Task: estimate the PBE result for monoclinic Co2Ir7Ag2Cu in Pm.
Answer: total magnetic moment per atom 0.3 μB per atom

Q: What does PBEsol give for a (110)-oriented orthorhombic FeCoB surface in Fmmm (7.1 Å film)?
A: The total magnetic moment per atom is 1.0 μB per atom.

Q: What does PBE give for PdNiAu2 in P4/mmm?
A: The total magnetic moment per atom is 0.1 μB per atom.

Q: What does r²SCAN give for a (001)-oriented monoclinic CoNi4 surface in C2/m (15.7 Å film)?
A: The total magnetic moment per atom is 0.9 μB per atom.

Q: What does PBEsol give for a (110) surface slab of MnTe (manganese(II) telluride) (about 10 Å thick, with Cd for the outermost Mn)?
A: The total magnetic moment per atom is 1.3 μB per atom.

Q: What does PBE give for monoclinic HfTiMo2O8 in P2?
A: The total magnetic moment per atom is 0.3 μB per atom.

Task: estimate the r²SCAN result for cubic Co3Ru in Pm-3m.
Answer: total magnetic moment per atom 1.7 μB per atom

Q: What does HSE06 give for rhombohedral VF3 (vanadium(III) fluoride) in R-3c?
A: The total magnetic moment per atom is 0.5 μB per atom.